First-principles data

According to SCAN, the (11-20) facet of CsKBr2 (space group R-3m) (5.0 Å slab) has a calculated electronic band gap of 4.82 eV.
At the GGA-PBE level, the (001) facet of ZnSn2O5 (space group Cmcm) (10.3 Å slab) shows a calculated electronic band gap of 0.78 eV.